DFT results

[r2SCAN meta-GGA] La2CoNiC [P4/mmm]: electric field gradient Vzz at C = -2.84 ×10²¹ V/m², EFG asymmetry parameter η at the C site = 0.00
[HSE06 hybrid DFT] Sb4Se3 [R-3m]: computed band gap with SOC = 0.00 eV
[r2SCAN + SOC] Br5 In1 Rb4 [#79]: spin-splitting energy ΔE (VB) = 0.00 meV, SOC-induced conduction-band spin splitting = 9 meV, spin-splitting coefficient α for conduction electrons = 0.05 eV Å
[r2SCAN meta-GGA] Cu2 Ga1 In1 Ni2 Ti2 [#115]: electric field gradient Vzz at Ga = 1.06 ×10²¹ V/m², EFG asymmetry parameter η at the Ga site = 0.00, Ga quadrupolar coupling constant CQ (absolute value) = 4.39 MHz, highest ν_NQR(Ga) = 2.19 MHz
[r2SCAN meta-GGA] Ca3Ni4Sn2 [C2/m] (remark: metallic, and in good metals electrons carry most of the heat): Pugh's ratio B/G = 2.35, vl = 4.54 km/s, sound velocity vT (shear mode) = 2.37 km/s, Debye sound velocity vD = 2.65 km/s, ΘD = 289 K, minimum lattice contribution to the thermal conductivity = 0.69 W/(m K)
[r2SCAN+rVV10] BaCaSiS4 [P21/m] (remark: elastically unstable): elastic stiffness constant C46 = -4.4 GPa
[r2SCAN meta-GGA] Sr1 Y1 Zn10 [#47]: abs. cross section per particle volume (small sphere in water, 400–700 nm) = 12 μm²/μm³, abs. cross section per particle volume (small sphere in water, 700–1350 nm) = 6.0 μm²/μm³
[HSE06 hybrid DFT] Cl6 Cs1 Np2 [#12]: computed energy gap = 1.30 eV